{"formula": "initially clean TiN(100) in which N is replaced by 2 O, 8.4 per square nanometre", "case": "recoil ejection of TiO from the surface, kick along the outward normal to the group TiO as a whole with ligands that it shared with its neighbours, which has 1 Ti-N, 3 Ti-O and 2 O-Ti bonds to the surface and whose Ti lies 2.55 Å below the highest atom, 0.71 nm² cell at 0 K, one trajectory after a recoil of 12.57 eV", "xc": "r²SCAN molecular dynamics", "normal translational energy of TiO at t = 8.77 fs [eV]": 11.14, "normal translational energy of TiO at t = 18.26 fs [eV]": 9.21, "normal translational energy of TiO at t = 28.79 fs [eV]": 6.67, "normal translational energy of TiO at t = 41.56 fs [eV]": 4.33, "normal translational energy of TiO at t = 54.63 fs [eV]": 2.85, "normal translational energy of TiO at t = 74.28 fs [eV]": 1.76}